{"compound": "Sc4Ti3SnO14(10-11) surface", "space_group": "R-3m", "method": "DFT (r2SCAN)", "surface formation energy [J/m^2]": 0.83}
{"compound": "EuIr4In2Ge4", "space_group": "I-42m", "method": "DFT (r2SCAN)", "density [g cm⁻³]": 11.40, "energy relative to competing phases [meV per atom]": -43, "E_coh per atom [eV atom⁻¹]": 5.20}